LiVMoO4Cl (P21/m) by r2SCAN+U -> V 3d electron count per atom (filled states) 3.4, band center ε_3d − E_VBM of occupied V states -1.46 eV, Mo 4d electron count per atom (filled states) 3.4, band center ε_4d − E_VBM of occupied Mo states -6.55 eV, O 2p electron count per atom (filled states) 4.9, band center ε_2p − E_VBM of occupied O states -5.09 eV
MgRh2Si (P4/mmm) by r²SCAN -> Rh 4d electron count per atom (filled states) 8.6, centroid of the occupied Rh 4d PDOS (EF = 0) -3.24 eV, Si 3p electron count per atom (filled states) 2.7, centroid of the occupied Si 3p PDOS (EF = 0) -5.21 eV
C15H17N3O3S (P-1) by r2SCAN+rVV10 -> C 2p electron count per atom (filled states) 2.7, band center ε_2p − E_VBM of occupied C states -5.79 eV, H 1s electron count per atom (filled states) 0.7, band center ε_1s − E_VBM of occupied H states -6.21 eV, O 2p electron count per atom (filled states) 4.2, band center ε_2p − E_VBM of occupied O states -4.95 eV
KPbHF6 (P1) by r²SCAN -> K 3p electron count per atom (filled states) 6.0, band center ε_3p − E_VBM of occupied K states -8.89 eV, Pb 6s electron count per atom (filled states) 0.8, band center ε_6s − E_VBM of occupied Pb states -5.63 eV, Pb 6p electron count per atom (filled states) 0.7, band center ε_6p − E_VBM of occupied Pb states -2.39 eV
Pd8Ge2As (C2/m) by r²SCAN -> As 4s electron count per atom (filled states) 1.6, centroid of the occupied As 4s PDOS (EF = 0) -12.27 eV, As 4p electron count per atom (filled states) 3.4, centroid of the occupied As 4p PDOS (EF = 0) -4.91 eV
Y2MnPt3Ga4 (P-4m2) by r²SCAN -> Ga 4s electron count per atom (filled states) 1.2, centroid of the occupied Ga 4s PDOS (EF = 0) -7.04 eV, Ga 4p electron count per atom (filled states) 2.4, centroid of the occupied Ga 4p PDOS (EF = 0) -3.31 eV
NbCoAs (Pnma) by r²SCAN -> Nb 4d electron count per atom (filled states) 4.4, centroid of the occupied Nb 4d PDOS (EF = 0) -3.06 eV, Co 3d electron count per atom (filled states) 7.9, centroid of the occupied Co 3d PDOS (EF = 0) -2.19 eV, As 4s electron count per atom (filled states) 1.4, centroid of the occupied As 4s PDOS (EF = 0) -13.08 eV
Nb5SnGe2 (I4/mcm) by r²SCAN -> Ge 4s electron count per atom (filled states) 1.2, centroid of the occupied Ge 4s PDOS (EF = 0) -9.89 eV, Ge 4p electron count per atom (filled states) 2.8, centroid of the occupied Ge 4p PDOS (EF = 0) -3.97 eV
Cs3ReO5 (Cmcm) by r²SCAN -> Cs 5p electron count per atom (filled states) 5.9, band center ε_5p − E_VBM of occupied Cs states -7.07 eV, Re 5d electron count per atom (filled states) 3.9, band center ε_5d − E_VBM of occupied Re states -4.46 eV, O 2p electron count per atom (filled states) 4.9, band center ε_2p − E_VBM of occupied O states -1.98 eV
V9Mn2 (C2/m) by r²SCAN -> V 3d electron count per atom (filled states) 4.0, centroid of the occupied V 3d PDOS (EF = 0) -1.53 eV, Mn 3d electron count per atom (filled states) 6.0, centroid of the occupied Mn 3d PDOS (EF = 0) -1.77 eV
HoNiGa2 (Cmcm) by r²SCAN -> Ga 4p electron count per atom (filled states) 2.3, centroid of the occupied Ga 4p PDOS (EF = 0) -2.98 eV
Ru3AlGe2 (P4/mmm) by r²SCAN -> Ge 4p electron count per atom (filled states) 2.5, centroid of the occupied Ge 4p PDOS (EF = 0) -4.65 eV